Simulation summary

a Ge dangling bond with mixed back-bonding (two Si, one Ge) near SiO<sub>2</sub>-covered relaxed Si<sub>0.75</sub>Ge<sub>0.25</sub>(001) (1.4 Å into the Si0.75Ge0.25 from interface 1, total charge +1, reaction: Ge-H + H on an anion → bare Ge + H2) was studied in HSE06 (remark: one path at one site in one model; this method missed its lab check), where its reverse barrier equals 0.34 eV.

gaseous InFBr (name: bromofluoroindium) was studied in binary-encounter-Bethe (BEB) theory on G0W0 levels//ωB97X-D3(BJ) (remark: not checked against measurements), where its σ<sub>ion</sub> (total, electron impact, 70 eV) equals 9.40 Å², its σ<sub>ion</sub> (total, electron impact, 100 eV) equals 9.27 Å², its σ<sub>ion</sub> (total, electron impact, 200 eV) equals 7.68 Å², its σ<sub>ion</sub> (total, electron impact, 500 eV) equals 4.75 Å² and its σ<sub>ion</sub> (total, electron impact, 1000 eV) equals 2.96 Å².

Within PBEsol on HSE06 geometries, Ca incorporated on the Al sublattice in α-aluminium oxide (charge 0, spin 1/2, about C1 symmetry, nucleus: Al with 6 O at 1.85 to 1.97 Å, 2.85 Å from the atom with the most spin) (remark: the isotropic part lacks core polarization) is found to have an isotropic ²⁷Al HFCC of -9.06 MHz and a ²⁷Al dipolar hyperfine coupling b (A<sub>∥</sub> = a<sub>iso</sub> + 2b) of 0.59 MHz.

Within LDA on PBEsol geometries, In randomly substituted for Ru in ruthenium metal (Ru) (P6<sub>3</sub>/mmc) (3.1 per 100 lattice sites) is found to have a density of states at the Fermi level of 0.82 states/(eV atom).